{"compound": "manganese molybdenum fluoride MnMo2F12", "space_group": "P-1, No. 2", "method": "r2SCAN+U+rVV10", "nearest-neighbour bond length d(Mo–F) [Å]": 1.81, "nearest-neighbour bond length d(Mn–F) [Å]": 2.08}
{"compound": "Cr-Fe-Al compound CrFe6Al5", "space_group": "Cmmm, No. 65", "method": "r²SCAN", "nearest-neighbour bond length d(Fe–Al) [Å]": 2.50, "nearest-neighbour bond length d(Cr–Fe) [Å]": 2.53}
{"compound": "Y4Zn3In", "space_group": "R-3m", "method": "r²SCAN", "nearest-neighbour bond length d(Y–Zn) [Å]": 3.03, "nearest-neighbour bond length d(Y–In) [Å]": 3.17}
{"compound": "La-Fe-Sn compound La3Fe2Sn4", "space_group": "C2/m, No. 12", "method": "r²SCAN", "nearest-neighbour bond length d(Fe–Sn) [Å]": 2.64, "nearest-neighbour bond length d(La–Fe) [Å]": 3.21, "nearest-neighbour bond length d(La–Sn) [Å]": 3.32}
{"compound": "thallium copper ruthenium chloride TlCu2RuCl8", "space_group": "P-1, No. 2", "method": "r2SCAN+rVV10", "nearest-neighbour bond length d(Cu–Cl) [Å]": 2.23, "nearest-neighbour bond length d(Ru–Cl) [Å]": 2.29, "nearest-neighbour bond length d(Tl–Cl) [Å]": 3.10}
{"compound": "Sr3Pd5Al6", "space_group": "Pmmn", "method": "r²SCAN", "nearest-neighbour bond length d(Pd–Al) [Å]": 2.50, "nearest-neighbour bond length d(Sr–Pd) [Å]": 3.16}
{"compound": "Sr-Ga compound Sr8Ga3", "space_group": "P-1, No. 2", "method": "r²SCAN", "nearest-neighbour bond length d(Sr–Ga) [Å]": 3.24}
{"compound": "calcium plutonium palladium phosphide CaPuPd2P2", "space_group": "P-3m1, No. 164", "method": "r²SCAN", "nearest-neighbour bond length d(Pd–P) [Å]": 2.41, "nearest-neighbour bond length d(Pu–P) [Å]": 3.02, "nearest-neighbour bond length d(Ca–Pd) [Å]": 3.08}
{"compound": "Sc2AlB6", "space_group": "Pbam", "method": "r²SCAN", "closest B–B contact distance [Å]": 1.69, "nearest-neighbour bond length d(Al–B) [Å]": 2.27, "nearest-neighbour bond length d(Sc–B) [Å]": 2.46}
{"compound": "calcium manganese titanium oxide Ca8Mn6Ti2O23", "space_group": "Pmm2, No. 25", "method": "r2SCAN+U", "nearest-neighbour bond length d(Ti–O) [Å]": 1.75, "nearest-neighbour bond length d(Mn–O) [Å]": 1.81, "nearest-neighbour bond length d(Ca–O) [Å]": 2.48}
{"compound": "Pd-Pt-Ag-Al compound PdPtAgAl", "space_group": "P4mm, No. 99", "method": "r²SCAN", "nearest-neighbour bond length d(Pt–Al) [Å]": 2.57, "nearest-neighbour bond length d(Pd–Al) [Å]": 2.58, "nearest-neighbour bond length d(Pd–Ag) [Å]": 2.88}
{"compound": "Ti6MoRh5", "space_group": "Cmmm", "method": "r²SCAN", "nearest-neighbour bond length d(Ti–Mo) [Å]": 2.66, "nearest-neighbour bond length d(Ti–Rh) [Å]": 2.66}
{"compound": "lanthanum iridium platinum carbide La8IrPt2C", "space_group": "P2/m, No. 10", "method": "r²SCAN", "nearest-neighbour bond length d(La–C) [Å]": 2.65, "nearest-neighbour bond length d(La–Pt) [Å]": 2.88, "nearest-neighbour bond length d(La–Ir) [Å]": 2.89}
{"compound": "Ba2GeO4", "space_group": "P21/m, No. 11", "method": "r²SCAN", "nearest-neighbour bond length d(Ge–O) [Å]": 1.76, "nearest-neighbour bond length d(Ba–O) [Å]": 2.63}
{"compound": "rubidium manganese chromium fluoride RbMnCrF6", "space_group": "P312, No. 149", "method": "r2SCAN+U", "nearest-neighbour bond length d(Cr–F) [Å]": 1.92, "nearest-neighbour bond length d(Mn–F) [Å]": 2.13, "nearest-neighbour bond length d(Rb–F) [Å]": 2.81}
{"compound": "SnP2Se3S3", "space_group": "R3", "method": "r2SCAN+rVV10", "nearest-neighbour bond length d(P–S) [Å]": 2.04, "nearest-neighbour bond length d(P–Se) [Å]": 2.18, "nearest-neighbour bond length d(Sn–S) [Å]": 2.62}